Computed values

compound & symmetry & system & functional & remark & H − HZB [meV/atom] \\
\hline
ordered Sn0.5Ge0.5 & P6_3/mmc & at 6 GPa & revPBE & doubtful & -9.26 \\